formula & system & functional & mean bond length from Co to the ligand's ring N [Å] & mean bond length from Co to water [Å] & number of hydrogen bonds donated to the outer waters & number of hydrogen bonds accepted from the outer waters \\
\hline
Co(C₃H₄N₂)₂(H₂O)₄³⁺ (aq) & octahedral, singlet, ligand bound by 2 ring N, protonated at ring N ×2; ligand, in any protonation state: pyrazole & B3LYP-D4/C-PCM with 12 explicit outer waters & 1.921 & 1.921 & 9 & 0.00 \\